Computed values

the reaction Ir(acac)3(g) + 24 H2O(g) → Ir(s) + 15 CO2(g) + 69/2 H2(g), acac: acetylacetonate by optB88-vdW//rev-vdW-DF2 (remark: this method missed its lab check, putting depositions too far uphill) => electronic reaction energy 11.40 eV, reaction free energy with each gas at 1 bar (200 °C) -8.12 eV, reaction free energy with each gas at 1 bar (300 °C) -10.86 eV, reaction free energy with each gas at 1 bar (400 °C) -13.70 eV